Computed values

PBEsol predicts that a 2D sheet of vanadium diselenide (uniaxial strain of +1.5% parallel to the shortest primitive vector) has a work function φ of 5.09 eV.
PBEsol gives MgTiGeO5 (Amm2, no. 38) ((010) plane strained biaxially by +2.4%, remaining dimensions unchanged) a strain-induced change in total energy of 14.23 meV/atom and a mean in-plane stress σ∥ (positive = tensile) of 8.154 GPa.